Calculations on Li4CaSc3 (space group Cmmm) with PET-OMAD-S (machine-learned potential) yield a θD from the mean sound velocity of 321.6 K.